DFT results

1. NdRh3Sb2 (space group C2/m): r2SCAN meta-GGA ρ_calc 9.79 g/cm^3, energy above the convex hull of competing phases -17 meV per atom, density of states at the Fermi level 0.32 per eV per atom
2. DyMg2In3 (space group Cmmm): r2SCAN meta-GGA (remark: 4f moments left out) magnetic moment per atom 0.00 Bohr magnetons per atom